ZnPt(CN)$_{4}$ (P4$_{2}$/mcm) / DFT-r2SCAN / in-plane electron effective mass m*$_{ab}$ 3.5 m_e
Fe$_{6}$GaGe (P4/mmm) / DFT-r2SCAN / elastic constant C$_{11}$ 201 GPa / elastic constant C$_{12}$ 137 GPa / elastic constant C$_{13}$ 141 GPa / elastic constant C$_{33}$ 204 GPa / elastic constant C$_{44}$ 115 GPa / elastic constant C$_{66}$ 113 GPa
La3Cu2Ag4 (C2/m) / DFT-r2SCAN / elastic constant C$_{11}$ 84.8 GPa / elastic constant C$_{12}$ 65.0 GPa / elastic constant C$_{13}$ 46.9 GPa / elastic constant C$_{22}$ 103 GPa / elastic constant C$_{23}$ 62.7 GPa / elastic constant C$_{33}$ 83.9 GPa
La$_{5}$Co$_{2}$Sn (I4/mcm) / DFT-r2SCAN / Co-site V$_{zz}$ 2.73 ×10²¹ V/m² / Co quadrupolar asymmetry parameter η$_{Q}$ 0.15 / modulus of the cobalt nuclear quadrupole coupling e²Qq/h 27.7 MHz / highest zero-field quadrupole resonance frequency of the Co nuclei 5.93 MHz / Sn-site V$_{zz}$ -4.25 ×10²¹ V/m² / Sn quadrupolar asymmetry parameter η$_{Q}$ 0.00
Sc$_{4}$Pt$_{2}$AgAu (R$\bar{3}$m) / DFT-r2SCAN / resistivity–mean free path product along the worst axis 12.4 ×10⁻¹⁶ Ω m²
Ir2ZnIn (P4/mmm) / DFT-r2SCAN / occupation n_5d per Ir atom 8.3 / occupied Ir 5d band centre relative to E$_{F}$ -2.47 eV / occupation n_3d per Zn atom 10 / occupied Zn 3d band centre relative to E$_{F}$ -7.00 eV / occupation n_5s per In atom 1.0 / occupied In 5s band centre relative to E$_{F}$ -7.11 eV
YInTeSe (R3m) / r2SCAN+rVV10 / electron DOS effective mass 1.9 m_e / effective conduction band density of states (300 K) 6.6e+19 cm⁻³ / CB1–CB2 separation 0.59 eV / effective mass of holes 0.24 m_e / hole DOS effective mass 0.25 m_e / effective valence band density of states (300 K) 3.2e+18 cm⁻³
saltonseaite (K$_{3}$NaMnCl$_{6}$) / r2SCAN+U+rVV10 / computed direct-gap volume deformation potential a$_{V}$ 1.33 eV / slope of ln(magnetic moment) vs. ln(volume) 0.00 / bulk modulus 23.3 GPa
HfRuPt$_{2}$ (P4/mmm) / DFT-r2SCAN / volume per atom 16 Å³/atom
CrBr$_{2}$·2H$_{2}$O (C2/m) / r2SCAN+U+rVV10 / modulus of the oxygen nuclear quadrupole coupling e²Qq/h 10.1 MHz / highest zero-field quadrupole resonance frequency of the O nuclei 2.87 MHz / H-site V$_{zz}$ 3.66 ×10²¹ V/m² / H quadrupolar asymmetry parameter η$_{Q}$ 0.15 / modulus of the hydrogen nuclear quadrupole coupling e²Qq/h 0.253 MHz / highest zero-field quadrupole resonance frequency of the H nuclei 0.199 MHz
BaYb$_{2}$Mo$_{4}$O$_{16}$ (C2/c) / DFT-r2SCAN / occupation n_5p per Ba atom 5.9 / mean energy of the filled barium 5p states measured from the valence band edge -9.83 eV / occupation n_5d per Yb atom 1.1 / mean energy of the filled ytterbium 5d states measured from the valence band edge -3.30 eV / occupation n_4f per Yb atom 13 / mean energy of the filled ytterbium 4f states measured from the valence band edge -1.46 eV
Ba$_{2}$AuSb$_{3}$ (Fmmm) / r2SCAN+rVV10 / occupation n_5p per Ba atom 6.0 / occupied Ba 5p band centre relative to E$_{F}$ -13.92 eV / occupation n_5d per Au atom 9.7 / occupied Au 5d band centre relative to E$_{F}$ -4.84 eV / occupation n_5s per Sb atom 1.8 / occupied Sb 5s band centre relative to E$_{F}$ -9.30 eV